DFT results

Crystal	Theory	Remark	Result
dissociation of adsorbed Al(CH3CH(CH2)CH3)Cl into adsorbed AlCl and CH3CH(CH2)CH3 on Al-terminated NiAl(100)	optB88-vdW//rev-vdW-DF2	the same calculation in rev-vdW-DF2 missed its lab check; the saddle has no imaginary mode on a rigid slab; the barrier may be too low, as DFT didn't follow the whole path	activation barrier from the adsorbed reactant 0.34 eV
the reaction cyclo[C(CH2CH3)(SiI3)CHCHCHCH]* → (EtCp)* + SiI3* on Ni/Si-terminated NiSi(010) (axes b < a < c)	r2SCAN+rVV10//rev-vdW-DF2	the same calculation in rev-vdW-DF2 missed its lab check; the surface itself rearranges	activation barrier from the adsorbed reactant 0.84 eV; energy of the transition state relative to the gas-phase reactant -1.69 eV